DFT results

Calculations on PbGa$_{11}$Pd$_{2}$Ru$_{10}$ (space group P1, No. 1) with OFR2 yield a DOS within ~0.4 eV of E$_{F}$ of 0.543 states/eV per atom.
With DFT (r2SCAN), we obtain for a neutral Ag vacancy in MgY3Ag4 (space group P4/mmm) (32-atom cell, from the pure elements) a defect formation enthalpy ΔH$_{f}$ of 1.16 eV.
Calculations on Pt$_{3}$Pd$_{3}$Y$_{2}$Si (space group P1, No. 1) with DFT (r2SCAN) yield an average volume per atom of 17.6 A^3/atom.
With hybrid DFT (HSE06), we obtain for the Hf$_\text{Ti}$ defect in In$_{3}$Rh$_{2}$Ti$_{3}$ (space group P-62m, No. 189) (1 out of 9) a substitutional energy of -0.09 eV.
With DFT-PBEsol, we obtain for Mn2Fe5Al (space group I4/mmm) an enthalpy of formation of -0.06 eV atom⁻¹.
Calculations on AcCN$_{2}$F (space group P2$_{1}$/m, No. 11) with hybrid DFT (HSE06) yield a calculated width of the largest electronic gap close to E$_{F}$ of 4.714 eV and a calculated energy gap between occupied and unoccupied states of 4.714 eV.
Calculations on the Pb$_\text{Cu}$ defect in CuYBaS$_{3}$ (space group Cmcm, No. 63) (1 out of 6) with DFT (r2SCAN) yield a unit-cell parameter a of 4.100 Å, a lattice parameter b of 13.65 Å, a lattice constant c of 10.26 Å, a ⟨d$_{NN}$⟩ (dopant site, 4-fold coordination) of 2.714 Å and a per-atom volume change ΔV/V$_{0}$ of 3.314 %.
Calculations on Bi substituting for Pb in Mg2PbMnO6 (space group R3) (1 in 4) with PBEsol+DMFT yield a maximum long-time d-shell magnetic moment in the paramagnetic phase of 2.977 μ_B and a largest instantaneous d-electron local moment of 3.182 μ_B.